formula & space group & system & method & result \\
\hline
cubic copper molybdenum oxide Cu$_3$MoO$_6$ & No. 206 & - & DFT-r2SCAN & theoretical density 5.91 g/cm³; formation energy with respect to competing phases 99 meV atom⁻¹; crystal binding energy relative to isolated atoms 4.63 eV per atom \\
monoclinic gallium aluminum oxide Ga$_3$Al$_{10}$O$_{17}$ & No. 12 & element: Ga & r²SCAN, harmonic & lowest zone-center optical phonon frequency from r2SCAN (imaginary modes shown as negative) 56 cm-1; r2SCAN frequency of the highest-lying Γ phonon before the LO-TO correction 982 cm-1; lowest cell-doubling phonon frequency (r2SCAN, negative if imaginary) -35 cm-1; max. imag. phonon freq. (r2SCAN, listed as negative, 0 if none) -35 cm-1; maximum phonon wavenumber at the r2SCAN level 996 cm-1 \\
monoclinic Pd$_2$O(SO$_4$) & No. 12 & - & r²SCAN+rVV10 & formation enthalpy -1.0 eV per atom \\
tetragonal cobalt palladium selenide CoPd$_8$Se$_8$ & No. 81 & - & DFT-r2SCAN & formation enthalpy -0.3 eV per atom \\
triclinic NaAgXeO$_2$ & No. 2 & - & DFT-r2SCAN & formation enthalpy -0.1 eV per atom \\
tetragonal Ca-Ni-Ga compound CaNi$_4$Ga$_2$(100) slab & No. 136 & no spin & DFT-r2SCAN & E$_{surf}$ 1.5 J m-2 \\
tetragonal CaBe(CO$_3$)$_2$ & No. 113 & - & G₀W₀@r²SCAN & computed minimum direct gap minus fundamental gap from G0W0, excluding exciton binding 0.14 eV \\
PdScTe3 & C2/m & - & r²SCAN+rVV10 & formation enthalpy -0.8 eV per atom \\